When Cu2Mg7Zn19Te27 (space group Imm2, orthorhombic) is calculated with r²SCAN, the electronic permittivity by r2SCAN is 7.32.
When monoclinic Cu2GeS3 is calculated with r²SCAN, the electronic permittivity by r2SCAN is 11.40.